Simulation summary

At the rev-vdW-DF2 level, gaseous Zn2(C8H18NO)2(Et)2 in the saturated vapor over solid Zn2(C8H18NO)2(Et)2 (C8H18NO has SMILES CC(CN(C)C)C(C)(C)[O-]) (molecular crystal, space group P21/c, 2 formula units per primitive cell) (remark: this method missed its lab check on differences between like compounds; melting and decomposition are ignored; this method overstates metal-organics' vapor pressures, on average over tenfold; this functional's sublimation energies depend on the pseudopotentials) shows a mole fraction at the temperature giving a vapor pressure of 1 Torr of 0.99.